crystal  space group  case  method  remark  result
L12 VPt₃  -  -2% uniaxial strain along [111]  MEAM (force field)  -  softest optical mode frequency at q = 0 (negative if unstable) 128.7 cm⁻¹
CsTl₂BiF₆  R3  -  HSE06  -  softest optical mode frequency at q = 0 (negative if unstable) 36.64 cm⁻¹
MgS (magnesium sulphide)  P4₂/mnm  +2% biaxial strain in the (110) plane  r²SCAN  -  softest optical mode frequency at q = 0 (negative if unstable) 64.08 cm⁻¹; directionally averaged lattice thermal conductivity κL at 300 K 21.85 W/(m K); phonon thermal conductivity κph in the plane normal to c at 300 K 19.03 W/(m K); phonon thermal conductivity along the c-axis at 300 K 27.49 W/(m K); mean phonon thermal conductivity κph at 300 K, excluding phonon-isotope scattering 22.66 W/(m K)
Ti₂PtNiCu₂Al₂  P4̄m2  -  SevenNet-0 (machine-learned potential)  -  softest optical mode frequency at q = 0 (negative if unstable) -36.85 cm⁻¹
BaSiF₆ (barium silicofluoride)  Fm3̄m  +4.5% biaxial strain in the (001) plane  PBEsol  -  softest optical mode frequency at q = 0 (negative if unstable) 45.50 cm⁻¹; mean high-frequency relative permittivity 1.774; zero-frequency electronic refractive index (directional average) 1.332; birefringence Δn (ne − no) 0.012
Cr₂Mn₃Al  P4/mmm  +3% biaxial strain in the (001) plane  MACE-MPA-0 (machine-learned potential)  -  softest optical mode frequency at q = 0 (negative if unstable) 114.4 cm⁻¹
hexagonal yttrium disilicide  -  +1.6% uniaxial strain along [0001], other dimensions held  PBEsol  -  softest optical mode frequency at q = 0 (negative if unstable) 126.8 cm⁻¹
KInS₂  R3̄m  -  r²SCAN  -  softest optical mode frequency at q = 0 (negative if unstable) 98.92 cm⁻¹; directionally averaged lattice thermal conductivity κL at 300 K 2.798 W/(m K); phonon thermal conductivity κph in the plane normal to c at 300 K 3.080 W/(m K); phonon thermal conductivity along the c-axis at 300 K 2.234 W/(m K); mean phonon thermal conductivity κph at 300 K, excluding phonon-isotope scattering 2.806 W/(m K)
AuReO₄  I4̄  -  MACE-MPA-0 (machine-learned potential)  doubtful: it relaxed to a cell whose proportions differ from the given one's by over 8%  softest optical mode frequency at q = 0 (negative if unstable) -84.20 cm⁻¹
TiAgZnGa  P4mm  -  PET-OMAD-S (machine-learned potential)  -  softest optical mode frequency at q = 0 (negative if unstable) 87.16 cm⁻¹
LaAuGa2  R-3m  +3% biaxial strain in the (0001) plane, other dimensions held  HSE06  -  softest optical mode frequency at q = 0 (negative if unstable) 62.01 cm⁻¹
TiTaNbIr  F4̄3m  -  SevenNet-0 (machine-learned potential)  -  softest optical mode frequency at q = 0 (negative if unstable) 91.88 cm⁻¹
PdPt5Ag2  Immm  -1.6% uniaxial strain along [001]  EAM (force field)  -  softest optical mode frequency at q = 0 (negative if unstable) 67.02 cm⁻¹
Ta2WRh  Fm-3m  -  vdW-DF-cx  -  softest optical mode frequency at q = 0 (negative if unstable) 146.8 cm⁻¹
TiRuAl₂  F4̄3m  at 8 GPa  PET-OMat-S (machine-learned potential)  -  softest optical mode frequency at q = 0 (negative if unstable) 201.0 cm⁻¹; directionally averaged lattice thermal conductivity κL at 300 K 14.90 W/(m K); mean phonon thermal conductivity κph at 300 K, excluding phonon-isotope scattering 15.37 W/(m K)
orthorhombic tungsten diphosphide  -  -2% biaxial strain in the (100) plane  r²SCAN  -  softest optical mode frequency at q = 0 (negative if unstable) 169.6 cm⁻¹